Simulation summary

WC in P-6m2, P migration by the interstitial mechanism, at rest P takes a site of C and pushes that atom out, at the highest saddle for diffusion in three dimensions, P next to 2 C and 3 W, host W displaced off the lattice sites; r2SCAN meta-GGA; minimum P-C distance: 1.72 Å; minimum P-W distance: 2.06 Å; off-center displacement of P from the vacancy at the nearest ideal W site: 1.11 Å